Crystal, Symmetry, System, Theory, Result
Na5HCl4, R-3m, "(11-20) surface, 5.8 Å film", PBEsol+D3, calculated min. direct gap 3.125 eV
Ti₆C₅F, No. 12, "neutral carbon vacancy (V_C) (site 2 of 3), 36-atom cell, from the pure elements", MACE-MPA-0 (machine-learned potential), defect formation enthalpy ΔHf 1.78 eV